Q: What does HISS give for a pair made of C at an interstitial site and a substitutional Te impurity (C_{i}–Te_{Si}) in silicon-I (net spin 1 μB at charge +1 and 0 μB at charge 0) (remark: such values missed their lab check)?
A: The relaxation energy in charge state +1, from the equilibrium geometry of charge state 0 is 0.12 eV, the Huang-Rhys parameter for charge state +1, from the relaxed geometry of charge state 0 is 4.0, the accepting-mode phonon energy ħΩ for charge state +1, along the +1/0 configuration coordinate is 31 meV, the relaxation energy in charge state 0, from the equilibrium geometry of charge state +1 is 0.12 eV, the Huang-Rhys parameter for charge state 0, from the relaxed geometry of charge state +1 is 3.9 and the accepting-mode phonon energy ħΩ for charge state 0, along the +1/0 configuration coordinate is 31 meV.

Q: What does HISS give for a pair made of a vacant O site and substitutional Zr on the Ga site (Va_{O}–Zr_{Ga}) in beta-gallium oxide (C2/m) (on the Ga site with 6 O neighbours at a mean 2.00 Å and the O site with 3 Ga neighbours at a mean 1.87 Å, net spin 1 μB at charge +2 and 0 μB at charge +1, in a metastable form at charge +2) (remark: one charge is never the lowest (negative U); the pair isn't bound at some charges; such values missed their lab check)?
A: The relaxation energy in charge state +2, from the equilibrium geometry of charge state +1 is 1.47 eV, the Huang-Rhys parameter for charge state +2, from the relaxed geometry of charge state +1 is 53, the accepting-mode phonon energy ħΩ for charge state +2, along the +2/+1 configuration coordinate is 24 meV, the relaxation energy in charge state +1, from the equilibrium geometry of charge state +2 is 1.62 eV, the Huang-Rhys parameter for charge state +1, from the relaxed geometry of charge state +2 is 48 and the accepting-mode phonon energy ħΩ for charge state +1, along the +2/+1 configuration coordinate is 30 meV.

Q: What does HSE06 give for substitutional Sc on the Ce site (Sc_{Ce}) in ceria (CeO2) (Fm-3m) (net spin 3 μB at charge +2 and 2 μB at charge +1) (remark: the same atoms are lower as another defect; from an extrapolated curve; such values missed their lab check)?
A: The relaxation energy in charge state +2, from the equilibrium geometry of charge state +1 is 0.96 eV and the Huang-Rhys parameter for charge state +2, from the relaxed geometry of charge state +1 is 28.

Q: What does HSE06 give for substitutional As on the Al site (As_{Al}) in alpha-alumina (net spin 0 μB at charge 0 and 1 μB at charge -1) (remark: such values missed their lab check)?
A: The relaxation energy in charge state 0, from the equilibrium geometry of charge state -1 is 2.07 eV, the Huang-Rhys parameter for charge state 0, from the relaxed geometry of charge state -1 is 62, the accepting-mode phonon energy ħΩ for charge state 0, along the 0/-1 configuration coordinate is 29 meV, the relaxation energy in charge state -1, from the equilibrium geometry of charge state 0 is 2.52 eV, the Huang-Rhys parameter for charge state -1, from the relaxed geometry of charge state 0 is 87 and the accepting-mode phonon energy ħΩ for charge state -1, along the 0/-1 configuration coordinate is 26 meV.

Q: What does DD-r²SCAN give for H at an interstitial site (H_{i}) in 3C-gallium phosphide (net spin 1 μB at charge 0 and 0 μB at charge -1, in a metastable form at charge 0) (remark: one charge is never the lowest (negative U); such values missed their lab check)?
A: The relaxation energy in charge state 0, from the equilibrium geometry of charge state -1 is 0.53 eV, the Huang-Rhys parameter for charge state 0, from the relaxed geometry of charge state -1 is 30, the accepting-mode phonon energy ħΩ for charge state 0, along the 0/-1 configuration coordinate is 17 meV, the relaxation energy in charge state -1, from the equilibrium geometry of charge state 0 is 0.46 eV, the Huang-Rhys parameter for charge state -1, from the relaxed geometry of charge state 0 is 20 and the accepting-mode phonon energy ħΩ for charge state -1, along the 0/-1 configuration coordinate is 22 meV.

Task: estimate the DD-r²SCAN result for C on O's site in HfZrO4 (Pc) (on the O site with 2 Hf + 2 Zr neighbours at a mean 2.19 Å, and after taking an electron on the O site with 2 Hf + 2 Zr neighbours at a mean 2.19 Å, net spin 0 μB at charge +4 and 1 μB at charge +3, in a metastable form at charge +3) (remark: it has rearranged away from the named sites; such values missed their lab check).
Answer: relaxation energy in charge state +4, from the equilibrium geometry of charge state +3 1.35 eV, Huang-Rhys parameter for charge state +4, from the relaxed geometry of charge state +3 51, accepting-mode phonon energy ħΩ for charge state +4, along the +4/+3 configuration coordinate 23 meV and accepting-mode phonon energy ħΩ for charge state +3, along the +4/+3 configuration coordinate 22 meV

Task: estimate the DD-r²SCAN result for substitutional La on the Zr site (La_{Zr}) in monoclinic zirconia (P2_1/c) (net spin 3 μB at charge +2 and 2 μB at charge +1) (remark: the same atoms are lower as another defect; from an extrapolated curve; such values missed their lab check).
Answer: relaxation energy in charge state +2, from the equilibrium geometry of charge state +1 1.10 eV and Huang-Rhys parameter for charge state +2, from the relaxed geometry of charge state +1 29

Task: estimate the DD-r²SCAN result for a pair made of H at an interstitial site and substitutional Ta on the Hf site (H_{i}–Ta_{Hf}) in m-hafnium oxide (net spin 1 μB at charge +1 and 0 μB at charge 0, in a metastable form at charge +1) (remark: one charge is never the lowest (negative U); a lower electronic state was found; such values missed their lab check).
Answer: relaxation energy in charge state +1, from the equilibrium geometry of charge state 0 2.29 eV and relaxation energy in charge state 0, from the equilibrium geometry of charge state +1 3.45 eV

Q: What does HSE06 give for a substitutional Bi impurity at the Al site in rhombohedral perovskite LaAlO₃ (N↑ − N↓ equivalent to 1 μB at q = +1 and 0 μB at q = 0) (remark: one charge is never the lowest (negative U); such values missed their lab check)?
A: The relaxation energy in charge state +1, from the equilibrium geometry of charge state 0 is 1.22 eV, the Huang-Rhys parameter for charge state +1, from the relaxed geometry of charge state 0 is 48, the accepting-mode phonon energy ħΩ for charge state +1, along the +1/0 configuration coordinate is 20 meV, the relaxation energy in charge state 0, from the equilibrium geometry of charge state +1 is 1.20 eV, the Huang-Rhys parameter for charge state 0, from the relaxed geometry of charge state +1 is 38 and the accepting-mode phonon energy ħΩ for charge state 0, along the +1/0 configuration coordinate is 25 meV.

Task: estimate the HISS result for a pair made of a substitutional Al impurity and a substitutional Al impurity (Al_{Ge}–Al_{Ge}) in diamond-cubic germanium (Fd-3m) (net spin 1 μB at charge -1 and 0 μB at charge -2) (remark: the pair isn't bound at some charges; such values missed their lab check).
Answer: relaxation energy in charge state -1, from the equilibrium geometry of charge state -2 0.18 eV, Huang-Rhys parameter for charge state -1, from the relaxed geometry of charge state -2 9.3, accepting-mode phonon energy ħΩ for charge state -1, along the -1/-2 configuration coordinate 20 meV, relaxation energy in charge state -2, from the equilibrium geometry of charge state -1 0.22 eV, Huang-Rhys parameter for charge state -2, from the relaxed geometry of charge state -1 9.3 and accepting-mode phonon energy ħΩ for charge state -2, along the -1/-2 configuration coordinate 24 meV

Task: estimate the HISS result for substitutional Y on the Zr site (Y_{Zr}) in tetragonal zirconium silicate (ZrSiO4) (I4_1/amd) (net spin 1 μB at charge 0 and 0 μB at charge -1) (remark: from an extrapolated curve; such values missed their lab check).
Answer: relaxation energy in charge state 0, from the equilibrium geometry of charge state -1 1.50 eV and Huang-Rhys parameter for charge state 0, from the relaxed geometry of charge state -1 38

Task: estimate the HSE06 result for a pair made of substitutional S on the N site and substitutional Mn on the Ga site (S_{N}–Mn_{Ga}) in wurtzite gallium nitride (net spin 3 μB at charge +2 and 4 μB at charge +1) (remark: the pair isn't bound at some charges; such values missed their lab check).
Answer: relaxation energy in charge state +2, from the equilibrium geometry of charge state +1 0.52 eV, Huang-Rhys parameter for charge state +2, from the relaxed geometry of charge state +1 12, accepting-mode phonon energy ħΩ for charge state +2, along the +2/+1 configuration coordinate 37 meV, relaxation energy in charge state +1, from the equilibrium geometry of charge state +2 0.63 eV, Huang-Rhys parameter for charge state +1, from the relaxed geometry of charge state +2 14 and accepting-mode phonon energy ħΩ for charge state +1, along the +2/+1 configuration coordinate 40 meV